Calculated properties

Crystal  Symmetry  Functional  Result
BeCu2Br4  I-42m  PBEsol  single-crystal elastic constant C33 45.18 GPa; single-crystal elastic constant C44 20.94 GPa; highest Gamma-point phonon wavenumber of the calculated cell 478.3 cm⁻¹; Poisson's ratio (Voigt–Reuss–Hill average) 0.302; speed of sound (longitudinal, polycrystalline) 3.175 km s⁻¹; polycrystalline shear wave velocity 1.690 km s⁻¹
LaAuN  P4/nmm  HSE06  single-crystal elastic constant C33 194.2 GPa; single-crystal elastic constant C44 52.01 GPa; Poisson's ratio (Voigt–Reuss–Hill average) 0.283; speed of sound (longitudinal, polycrystalline) 4.260 km s⁻¹; polycrystalline shear wave velocity 2.345 km s⁻¹; Debye temperature derived from elastic moduli 295.2 K